First-principles data

| crystal | symmetry | system | theory | remark | result |
|---|---|---|---|---|---|
| the gas-phase reaction B(OtBu)3 + H2S → B(OtBu)2(SH) + tBuOH | - | - | r2SCAN-D4//PBE0-D3(BJ) | not checked against measurements; the barrier from the reactants' complex may be much higher | single-step enthalpy barrier at 298 K from separated reactants 103.7 kJ mol⁻¹ |
| hydrogenated amorphous silicon, with 10% H (modelled as H12Si108) | - | one H2O molecule | transition-state theory on rev-vdW-DF2 on r2SCAN+rVV10 geometries | not checked against measurements; a learned potential made the glass; may hold only below about 10^4 Pa; for the intact gas, which may also react with the glass; uncertain by an order of magnitude or more; a real film may be far more permeable; in some cells the gas is partly an ion, which semilocal DFT favours, or a lower path may be missing, or what the saddle joins is unconfirmed, or one of the path's saddles is unconfirmed, so the barrier may be too low | common logarithm of the infinite-dilution permeability in mol m⁻¹ s⁻¹ Pa⁻¹ at T = 25 °C (median of 5 supercells) -58.3 |
| monoclinic HfO₂ | P2₁/c | Cᵢ center, N↑ − N↓ equivalent to 1 μB at q = -1 and 0 μB at q = -2, higher-lying local minimum at q = -1 | r²SCAN | one charge is never the lowest (negative U) | ΔQ in the one-dimensional configuration coordinate diagram (-1/-2) 2.79 amu^½ Å; peak atomic displacement for the -1/-2 charge-state pair 0.27 Å |
| amorphous phase of In-Ga-Zn-O with 10:1:1 cation stoichiometry | - | O atom (bonded to 4 In at 2.07 to 2.31 Å), defect-free quenched configuration #1 | LAK on r2SCAN geometries | such values missed their lab check; a learned potential made the glass | ¹⁷O quadrupolar coupling constant C_Q 2.21 MHz |
| Co (single atom) / free-standing pristine hexagonal SiO₂ bilayer | - | at the first-order saddle point of the penetration path | r2SCAN+rVV10 | - | normal distance to the central plane of the 2D layer 0.54 Å; q_Bader(Co) 0.15 e; local magnetic moment on the Co atom from Hirshfeld partitioning 2.53 μB; net spin moment 3 μB; d_min(Co–O) 2.85 Å; d_min(Co–Si) 3.12 Å |
| hydroxylated MgO(111), 13.1 bridging OH/nm² | - | reaction O-H* + Hf(NMe2)4 → O-Hf(NMe2)3* + HNMe2 (first ligand exchange), 0.91 nm² slab cell | r2SCAN+rVV10 | not checked against measurements; includes a rearrangement after desorption | desorption energy of the gaseous product 0.01 eV |
| Si(100)-2×1 surface saturated with H–Si–Si–NH₂ dimers, all oriented the same way within a row | - | surface N atom (bonded to 2 H, and to C of the adsorbate; donating an H bond to N; 0.9 Å above the adsorbate-free surface's top heavy atom) beside reacted CO (turned into CH2NO (with NH2 from the slab, on Si)), 0.85 nm⁻² coverage | PBEsol ΔSCF on r2SCAN+rVV10 geometries | other products may be lower | N 1s binding energy (referenced to the vacuum level of the adsorbate-free surface, calibrated to one measured line) 403.51 eV |
| R-type (AbA BcB) heterobilayer of WSSe atop MoSe₂ (S-W-Se with S at the interface) | - | sites labeled bottom to top, uppercase for anions and lowercase for cations, strained to the same lattice parameter | rev-vdW-DF2 with spin-orbit coupling | not checked against measurements | zone-center VBM energy with the top-side vacuum level set to zero -4.734 eV; projected weight of the highest-energy valence band state on layer 1 from the bottom 47 %; projected weight of the highest-energy valence band state on layer 2 from the bottom 53 %; conduction band edge at K with respect to the vacuum level above the slab -3.724 eV; fraction of the CBM probability density in layer 1 from the bottom 0.00 %; fraction of the CBM probability density in layer 2 from the bottom 100 % |
| CH₃CH(a) → CH₃C(a) + H(a) on CoSi₂(110)-Co/Si | - | - | optB88-vdW//rev-vdW-DF2 | not checked against measurements | reaction energy with each species adsorbed separately 0.47 eV |
| dissociation of Rh(acac)3* into Rh(acac)2* and acac* on Rh(111) with 7.6 preadsorbed H atoms per nm² | - | 1.57 nm² cell, acac: acetylacetonate | optB88-vdW//rev-vdW-DF2 | the same calculation in rev-vdW-DF2 missed its lab check on clean surfaces' barriers; any barrier to entering the layer is left out; no saddle, and the path may rise further | top of the proposed energy profile, with the gas-phase reactant as the zero of energy -1.09 eV |
| sinoite (Si₂N₂O) | - | (O_N–V_Si) defect complex, ground-state structure at each charge state q | DD-r2SCAN | not checked against measurements | relaxation volume ΔV_rel of the +1 charge state, Fermi energy at the valence band edge -11.4 Å³; relaxation volume of the defect with charge +1, electron chemical potential at the CBM -1.3 Å³; rate of change of the formation energy with equibiaxial tensile strain in (001), charge +1, Fermi level at the top of the valence band 335 meV/%; dE_f/dε (uniaxial stress ∥ [100], tensile ε > 0, q = +1, EF = E_VBM) 116 meV/% |
| (001) surface of CuCl₂ | - | reaction Cu* + Cl* + H2(g) → CuH* + HCl(g) at a top Cu atom (originally bonded to 4 Cl), lateral cell area of 1.67 nm² | rev-vdW-DF2//r2SCAN+rVV10 | not checked against measurements; a lower magnetic state may exist; a state may be metastable; its electronic state is in doubt | reaction energy of ligand uptake 0.53 eV |
| B-substituted wurtzite Al₀.₇₅Sc₀.₂₅N (8.33% cation-site substitution) | - | (0001)-oriented film at -3% biaxial strain, single Al₃₂Sc₁₂B₄N₄₈ special quasirandom structure | GGA-PBEsol | the same calculation in r2SCAN+rVV10 missed its lab check | kt2 (electromechanical coupling) 7.8 % |
| isolated neutral K–Pd atom pair | - | lowest electronic state found, relative to the separated-atom limit | scalar-relativistic CCSD(T) | not checked against measurements | interaction energy at a separation of 0.7 Å 533.0 eV; interaction energy at a separation of 0.8 Å 311.8 eV; interaction energy at a separation of 0.9 Å 187.6 eV; interaction energy at a separation of 1 Å 116.7 eV; interaction energy at a separation of 1.1 Å 74.41 eV; interaction energy at a separation of 1.2 Å 47.84 eV |
| gas-phase dissociative electron attachment e⁻ + Ga(C5Me5)Me2 → Ga(C5Me5)Me⁻ (rearranged) + CH3 | - | - | ωB97M-V//ωB97X-D3(BJ) | not checked against measurements | thermochemical threshold at 0 K 1.55 eV |
| alpha-quartz SiO₂ | - | Mg_Si center, N↑ − N↓ equivalent to 1 μB at q = -1 and 0 μB at q = -2 | HSE | - | (−2/−1) level relative to the valence band maximum 3.02 eV; (−2/−1) level's depth below the conduction band minimum 4.80 eV |
| H₂ on amorphous Al₂O₃ with 7.2 OH/nm² | - | adsorbed without dissociation, 0.90/nm² | r2SCAN+rVV10 | one small patch, and a learned potential made the glass; the surface is metastable, as it has a lower form | nearest nonbonded approach of adsorbate H to surface O 2.39 Å; maximum change in H–H bond length upon adsorption 0.008 Å |
| wz-GaN with O impurities on 6.25% of anion lattice sites, compensated by vacancies on 2.08% of cation lattice sites | - | stress-free conditions, Ga₄₇N₄₅O₃ computational cell, concerted polarization reversal of the whole cell via the layered hexagonal geometry | DFT-LDA | the same calculation in r2SCAN+rVV10 missed its lab check; real films switch at far lower fields | intrinsic coercive field from the maximum slope of the switching path, forward 40.8 MV/cm; intrinsic coercive field for backward switching, from the steepest slope of the energy path 40.7 MV/cm |
| *SiBrCH₃ → *CH₃ + *SiBr on the Si-terminated (10-12) facet of TaSi₂ | - | - | RPBE//rev-vdW-DF2 | a lower path, on which other bonds change too, may exist | barrier height from the adsorbed reactant to the transition state 1.39 eV |
| In-substituted wurtzite AlN (33.3% cation-site substitution) | - | (0001)-oriented film at -3% biaxial strain, single Al₃₂In₁₆N₄₈ special quasirandom structure | DFT-LDA | the same calculation in r2SCAN+rVV10 missed its lab check | kt2 (electromechanical coupling) 2.2 % |
| gaseous SiCl(OMe)3 | - | name: chlorotrimethoxysilane | ωB97X-D3(BJ) | - | ZPE 3.583 eV |
| reaction Si(GeH₃)(OH)₂-H + F⁻ (Si-H cleavage, aqueous, SiGe cluster model) | - | 3 additional explicit water molecules, 1 M etchant, associative mechanism | ωB97M-V/C-PCM//B3LYP-D4 | this method missed its lab check; the change with temperature is unreliable | log10(k_Eyring/s⁻¹) per bond at 80 °C with 1 mol/L etchant 2.5 |
| single adsorbed Mo atom on Mo(110) surface-alloyed with Au to 25% of the top layer | - | - | r2SCAN+rVV10 | the added element's arrangement is assumed | closest Mo separation at the diffusion saddle point (lowest-barrier hop) 2.22 Å; Δz from the clean surface's topmost atom, at the saddle point of the hop with the lowest activation energy 1.26 Å; Bader charge in the transition state (TS) of the easiest hop 0.20 e; abs(ms) of the adatom from Hirshfeld partitioning, saddle point of the lowest-barrier hop 0.00 μB |
| dissociative ionization of gaseous ReOCl₃ into ReCl₃ + O⁺ + 2 e⁻ by electron impact | - | - | PBE0-D3(BJ)//ωB97X-D3(BJ) | not checked against measurements | thermochemical threshold at 0 K 20.00 eV |